DFT results

[r²SCAN] intermetallic Ba3Sr3AgZn2 (space group P-62m, No. 189): nearest-neighbour Sr–Zn distance = 3.28 Å, nearest-neighbour Ba–Ag distance = 3.52 Å